At the vdW-DF-cx level, CuAuBrI (Pmm2) shows a theoretical band gap of 0.18 eV.

According to HSE06@PBE, tetragonal strontium zirconium tin oxide (Sr3Zr2SnO9) (P4/mmm) (at 3 GPa) has a theoretical band gap of 4.79 eV.

At the HSE06@PBE level, Ba2OI2 (Cmmm) (-2% uniaxial strain along [010]) shows a theoretical band gap of 3.63 eV.

According to DFT-LDA, 4H-SiC (applied [11-20]–[1-100] shear of +1.2%) has a theoretical band gap of 2.08 eV. As measured, unstrained SiC (4H, P63mc) has a band gap of 3.2 eV (298 K).

According to DFT (PBEsol), hexagonal LaCu5 intermetallic (P6/mmm) (lattice fixed to that of LaPd5) has a theoretical band gap of 0.00 eV. Experimentally, unstrained LaCu5 (Haucke compound, P6/mmm) has a band gap of 0 eV (a metal, no gap).

According to HSE06 hybrid DFT, cubic strontium titanium tin oxide (Sr2TiSnO6) (Fm-3m) (lattice fixed to that of Ba2TiSnO6) has a theoretical band gap of 4.51 eV.

At the r2SCAN meta-GGA level, rhombohedral TiMg2SiO6 (R3) (uniaxially strained by +2% along [0001]) shows a theoretical band gap of 3.78 eV.

At the HSE03 level, tetragonal lanthanum scandium indium oxide (La2ScInO6) (P4/mmm) shows a theoretical band gap of 3.53 eV.

At the PW91 level, double hexagonal close-packed Fe (remark: doubtful) shows a theoretical band gap of 0.00 eV. In experiments on Fe (phase not stated), the band gap is 0 eV (a metal, no gap).

At the AM05 level, triclinic SnSi2GeO8 (P1) shows a theoretical band gap of 3.27 eV.

At the GLLB-SC level, orthorhombic SnGeSi4 (C2221) shows a theoretical band gap of 0.77 eV.

At the r2SCAN meta-GGA level, cubic Li2RhIn intermetallic (F-43m) (lattice fixed to that of Li2AgIn) shows a theoretical band gap of 0.00 eV.